First-principles data

Mo3Si (space group Pm-3n), (100) surface, outer planes as cut: Mo/Mo2Si/Mo/Mo2Si at depths of 0.0/1.2/2.4/3.7 Å by optB88-vdW//rev-vdW-DF2 (remark: not checked against measurements) => γ_surf (at mid-range chemical potentials) 3.03 J/m^2
isolated slab with 5 metal-atom layers built from bulk P42/nmc Hf0.5Zr0.5O2 in the (101) orientation, indexed on a 3.6 × 3.6 × 5.2 Å cell, Hf and Zr in alternate planes, at -1.5% biaxial strain, bare by r2SCAN+rVV10 (remark: not checked against measurements) => γ_surf (mean of both faces, relative to the equally strained crystal) 1.40 J/m^2, energy relative to the unstrained bulk monoclinic (P21/c) phase 485.7 meV per cation, energy of the corresponding bulk at the same strain with respect to unstrained monoclinic (P21/c) bulk 103.4 meV per cation, vacuum level offset ΔE_vac (positive polar face minus negative polar face) -0.06 eV
niobium disilicide (NbSi2) (space group P6_422), (10-11) surface, outer planes as cut: Nb/NbSi/Si/Si at depths of 0.0/0.6/1.1/1.7 Å by optB88-vdW//rev-vdW-DF2 (remark: not checked against measurements) => γ_surf (at mid-range chemical potentials) 2.76 J/m^2
unsupported (011) nanosheet comprising 8 cationic layers of m-ZrO2 (P21/c), at -3% biaxial strain, bare by r2SCAN+rVV10 (remark: not checked against measurements) => γ_surf (mean of both faces, relative to the equally strained crystal) 1.77 J/m^2, energy relative to the unstrained bulk monoclinic (P21/c) phase 556.8 meV per cation, energy of the corresponding bulk at the same strain with respect to unstrained monoclinic (P21/c) bulk 62.7 meV per cation, absolute electrostatic potential energy difference between the vacuum regions on either side of the slab 0.00 eV
a free-standing (010) film of 6 cation layers cut from polar orthorhombic (Pca21) HfO2, polar axis c, at +3% biaxial strain, bare by HSE06 on r2SCAN+rVV10 geometries (remark: not checked against measurements; it may have no barrier to the lower form; only metastable) => γ_surf (mean of both faces, relative to the equally strained crystal) 1.78 J/m^2, energy relative to the unstrained bulk monoclinic (P21/c) phase 654.9 meV per cation, absolute electrostatic potential energy difference between the vacuum regions on either side of the slab 0.00 eV
free-standing brookite TiO2(001) slab with 6 cation layers, indexed on a 9.2 × 5.4 × 5.1 Å cell, with 5 HF taken up on each face per 50 Å² cell by LDA on r2SCAN+rVV10 geometries (remark: not checked against measurements) => γ_surf (mean of both faces, relative to the crystal and free HF at 0 K) -1.34 J/m^2, [E(slab + n HF) − E(bare slab) − n E(HF)]/n -1.661 eV
freestanding (100)-oriented film of rocksalt MgO (Fm-3m, 8 cation layers thick), 2×2 cell, with 1 × (3 O replaced by 2 N) on each face per 35 Å² cell by PBEsol on r2SCAN+rVV10 geometries (remark: not checked against measurements) => γ_surf (mean of both faces, relative to the crystal and free NH3 and H2O at 0 K) 4.86 J/m^2, energy relative to the bulk rock salt (Fm-3m) phase and free NH3 and H2O at 0 K 664.7 meV per cation, reaction energy ΔE of the bare slab with NH3, giving off H2O, per 3 O removed and 2 N incorporated (ΔE < 0 favourable) 8.446 eV, absolute electrostatic potential energy difference between the vacuum regions on either side of the slab 0.00 eV
ScSi (space group Cmcm), (131) surface, outer planes as cut: Sc/Sc/Si2/Sc at depths of 0.0/1.4/1.7/2.1 Å, axes: 4.0 × 9.9 × 3.7 Å by rev-vdW-DF2 (remark: not checked against measurements) => γ_surf (at mid-range chemical potentials) 2.13 J/m^2, γ_surf (Si-poor limit) 1.88 J/m^2, γ_surf (Si-rich limit) 2.39 J/m^2
substrate-free alpha-Al2O3 film (R-3c corundum) with (01-12) orientation and 3 layers of cations, indexed on a 4.8 × 4.8 × 13.0 Å cell, bare by PBEsol on r2SCAN+rVV10 geometries (remark: not checked against measurements) => γ_surf (mean of both faces) 2.17 J/m^2, energy relative to the bulk α (corundum, R-3c) phase 1098.1 meV per cation, absolute electrostatic potential energy difference between the vacuum regions on either side of the slab 1.78 eV
free-standing (110) film of 7 cation layers cut from zinc blende (F-43m) GaN, indexed on a 4.5 × 4.5 × 4.5 Å cell, bare by one-shot HSE06 on r2SCAN+rVV10 orbitals and geometries (remark: not checked against measurements) => γ_surf (mean of both faces) 1.94 J/m^2, E − E_bulk(wurtzite, P63mc) 512.9 meV per cation, energy of the crystal that it was cut from relative to the bulk wurtzite (P63mc) phase 17.9 meV per cation
dinickel silicide (Ni2Si) (space group Pnma), (011) surface, outer planes as cut: Si2/Ni2/Ni2/Ni2 at depths of 0.0/0.2/1.0/1.4 Å, axes: 5.0 × 3.7 × 7.0 Å by optB88-vdW//rev-vdW-DF2 (remark: not checked against measurements) => γ_surf 2.18 J/m^2
unsupported (0001) nanosheet of 10 cation layers taken from the wurtzite polymorph of AlN (P6_3mc), 2×2 cell, with 3 × (OH⁻ added on the positive face and H⁺ added on the negative face) per 33 Å² cell by PBEsol on r2SCAN+rVV10 geometries (remark: not checked against measurements) => γ_surf (mean of both faces, relative to the crystal and free H2O at 0 K) -0.09 J/m^2, ΔE vs. bulk WZ (P63mc) + free H2O at 0 K -9.3 meV per cation, formation energy per pair of surface charges from the clean film and H2O (negative when energetically favoured) -5.313 eV
diplatinum silicide (Pt2Si) (space group I4/mmm), (001) surface, outer planes as cut: Si/Pt2/Si/Pt2 at depths of 0.0/1.5/3.0/4.5 Å, axes: 4.0 × 4.0 × 6.0 Å by r2SCAN+rVV10//rev-vdW-DF2 (remark: not checked against measurements) => γ_surf (at mid-range chemical potentials) 2.11 J/m^2
titanium trialuminide (Al3Ti) (space group I4/mmm), (213) surface, outer planes as cut: Ti/Al/Al/Al at depths of 0.0/0.4/0.7/1.1 Å, axes: 3.8 × 3.8 × 8.6 Å by r2SCAN+rVV10//rev-vdW-DF2 (remark: not checked against measurements) => γ_surf (at mid-range chemical potentials) 2.39 J/m^2
copper dialuminide (CuAl2) (space group I4/mcm), (110) surface, outer planes as cut: Al/Cu2/Al/Al2 at depths of 0.0/0.8/1.6/2.9 Å, axes: 6.0 × 6.0 × 4.9 Å by rev-vdW-DF2 (remark: not checked against measurements) => γ_surf (at mid-range chemical potentials) 1.26 J/m^2, γ_surf (Al-poor limit) 1.24 J/m^2, γ_surf (Al-rich limit) 1.29 J/m^2
hafnium monosilicide (HfSi) (space group Pnma), (201) surface, outer planes as cut: Si/Si/HfSi/Hf at depths of 0.0/0.3/0.9/1.5 Å, axes: 6.9 × 3.8 × 5.2 Å by rev-vdW-DF2 (remark: not checked against measurements) => γ_surf (at mid-range chemical potentials) 2.33 J/m^2, γ_surf (Si-poor limit) 2.47 J/m^2, γ_surf (Si-rich limit) 2.20 J/m^2